Simulation summary

HSE06 hybrid DFT predicts that CdIn4Sb4S (space group R3m) (remark: without spin-orbit coupling) has a calculated band-gap energy of 0.28 eV.

band alignment in G0W0 (on r2SCAN's bands) gives the (010) surface of LiGaS2 (space group Pna21) an ionization energy (G0W0) of 7.83 eV and an EA (G0W0, most stable surface) of 2.88 eV.

r2SCAN meta-GGA gives a (221)-oriented Al2Fe3La surface (space group Cmmm) a γ_surf of 1.52 J/m^2.

r2SCAN meta-GGA gives WCl2 (space group Cmce) a net magnetic moment μ of 0.00 μ_B/atom.

r2SCAN meta-GGA predicts that a (100)-oriented TiPbO4 surface (space group I41md) has an energy change upon CO adsorption on a metal or metalloid ion of -0.38 eV.

r2SCAN meta-GGA gives Ir4Cu2B3 (space group Amm2) a net magnetic moment μ of 0.00 μ_B/atom.

r2SCAN meta-GGA predicts that AlI3O9 (space group P63) has a K0 of 40 GPa.

r2SCAN meta-GGA predicts that Bi3AsTe6 (space group Pm) (treated as non-magnetic) has a volume per atom of 34.9 A^3/atom.

r2SCAN meta-GGA gives TaCoB (space group Pmmn) a volume per atom of 10.8 A^3/atom.

r2SCAN+rVV10 gives RhSiS3 (space group R-3) a volumetric mass density of 4.11 g/cc, an energy relative to competing phases of 117 meV atom⁻¹ and a cohesive energy (E_coh) of 4.57 eV/atom.

r2SCAN meta-GGA predicts that Pt11CuGe24 (space group P2/m) has a net magnetic moment μ of 0.00 μ_B/atom.

r2SCAN meta-GGA predicts that PdTi5 (space group Cmmm) has an E_form of -0.18 eV/atom.

r2SCAN meta-GGA predicts that a (30-31)-oriented Hg2Pd3K surface (space group P6/mmm) has a work function of 3.69 eV.

DFT (PBEsol) predicts that the (211) surface of Co2NiGe2 (space group Pmma) (no spin) has a γ_surf of 2.03 J/m^2.

r2SCAN meta-GGA predicts that Be8NiGe3Si4P16 (space group I-4) has a volume per atom of 16.9 A^3/atom.

r2SCAN0 predicts that Bi11SbF36 (space group C2) has a volume per atom of 13.2 A^3/atom.

r2SCAN meta-GGA gives a (01-12)-oriented Zr3N2 surface (space group R-3c) a γ_surf of 2.00 J/m^2.

the study of adsorption in BEEF-vdW (on RPBE's structures) predicts that a (0001)-oriented NiSr2Si surface (space group R3m) has a Bayesian error estimate σ for the adsorption energy of oxygen (BEEF-vdW) of 0.56 eV.

r2SCAN meta-GGA gives Al2Fe3Ge (space group P-3m1) an E_form of -0.06 eV/atom.

r2SCAN meta-GGA predicts that the (100) surface of Cu4Al4(SO4)7(SeO4) (space group Cm) has a γ_surf of 0.40 J/m^2.

r2SCAN meta-GGA predicts that a dilute Tl solute in Y5Si3 (space group P63/mcm) has an enthalpy of solution of Tl substituting for Si of -1.04 eV, an enthalpy of solution of Tl substituting for Si at the solubility limit of 0.31 eV, a Tl_Si defect relaxation volume ΔV_rel of 11.9 Å^3 and an Eb(Tl_Si–vacancy) of 0.06 eV.

DFT (PBEsol) predicts that GaTi16Si31 (space group C2) has a volumetric mass density of 4.26 g/cc, an energy relative to competing phases of 10 meV atom⁻¹ and a Fermi-level density of states of 0.40 per eV per atom.

HSE06 hybrid DFT predicts that Al31TlN32 (space group P-43m) has a calculated band gap with SOC of 4.39 eV.

r2SCAN meta-GGA predicts that BaSeF (space group Cmce) has a volumetric mass density of 5.08 g/cc, an energy relative to competing phases of 17 meV atom⁻¹ and a cohesive energy (E_coh) of 4.71 eV/atom.